Computed values

NbSn (No. 139) was studied in OFR2, where its electronic density of states near the Fermi level (within about 0.2 eV) equals 0.705 states/eV per atom and its mean carrier speed at the Fermi energy equals 3.464 10⁵ m/s. Ni$_{5}$Ag$_{3}$ (No. 65) was studied in HSE06, where its electronic density of states near the Fermi level (within about 0.2 eV) equals 0.299 states/eV per atom, its spin polarisation in the vicinity of the Fermi level equals -17.14 % and its maximum local spin moment equals 1.033 μ_B. Lu2Mo2C3 (C2/m) (-1.5% biaxial strain in the (001) plane) was studied in WC, where its electronic density of states near the Fermi level (within about 0.2 eV) equals 0.301 states/eV per atom. TaTiMn$_{4}$B$_{2}$ (No. 38) (uniaxially strained by +2.4% along [100]) was studied in PBEsol, where its electronic density of states near the Fermi level (within about 0.2 eV) equals 0.878 states/eV per atom, its spin polarisation in the vicinity of the Fermi level equals -15.49 %, its maximum local spin moment equals 0.314 μ_B, its ΔE vs. the undeformed cell equals 7.479 meV/atom and its uniaxial stress (tension positive) equals 9.495 GPa. Within WC, CaAu$_{4}$In$_{2}$ (No. 139) (using the CaAu$_{4}$Ag$_{2}$ cell parameters) is found to have an electronic density of states near the Fermi level (within about 0.2 eV) of 0.319 states/eV per atom. Within PBEsol, VZnCd$_{2}$In$_{3}$ (No. 12) is found to have an electronic density of states near the Fermi level (within about 0.2 eV) of 0.369 states/eV per atom. YCoIr4 (Cmmm) (at 2.5 GPa) was studied in r2SCAN, where its electronic density of states near the Fermi level (within about 0.2 eV) equals 1.234 states/eV per atom. Within HSE06, Ca6Sc2O (Fm-3m) is found to have an electronic density of states near the Fermi level (within about 0.2 eV) of 0.860 states/eV per atom.